DFT results

| Crystal | Case | Theory | Remark | 298 K enthalpy of the transition structure for elementary step 2 of 2 on the singlet PES relative to infinitely separated reactants [kJ/mol] |
|---|---|---|---|---|
| gas-phase ligand exchange Rh(acac)(cod) + SiCl₄ → Rh(cod)Cl + SiCl₃OC(CH₃)(CHC(CH₃)(O)) | acac: acetylacetonate, cod: 1,5-cyclooctadiene | ωB97M-V//ωB97X-D3(BJ) | not checked against measurements | 10.8 |